Simulation summary

## AsGaInSb (space group Cm, monoclinic)
r2SCAN meta-GGA results
avg. NN distance at the Sb site (4 neighbors): 2.730 Å